Calculated properties

A (010)-oriented surface of TiWAsP (Imm2, orthorhombic) (d_slab = 9.9 Å) was studied in DFT-PBEsol, where its average nearest-neighbor distance equals 2.441 Å, its extent of the slab's atomic coordinates along the surface normal equals 8.796 Å and its separation of the closest pair of atoms equals 2.324 Å.
An atomically thin sheet of AgBiPCl (R3m, rhombohedral) (1L) was studied in r2SCAN+D3(BJ), where its average nearest-neighbor distance equals 2.623 Å, its thickness excluding van der Waals radii equals 4.499 Å and its cell parameter a equals 3.844 Å.